DFT results

When CsBiTe2 (space group R3m) is calculated with r2SCAN meta-GGA (remark: doubtful), the hole effective mass m_h* harmonically averaged over directions is 1.867 m_e. When triclinic AgLi3H4Se2S2 (space group P1, no. 1) (1/1 superlattice) is calculated with HSEsol, the hole effective mass m_h* harmonically averaged over directions is 0.813 m_e. When Cd2Mg4S2Te3Se (space group Cm) is calculated with optB88-vdW, the hole effective mass m_h* harmonically averaged over directions is 0.348 m_e. We ran MS1 on tetragonal dialuminum tritelluride (space group I4_1md, no. 109) and found that its hole effective mass m_h* harmonically averaged over directions is 0.495 m_e.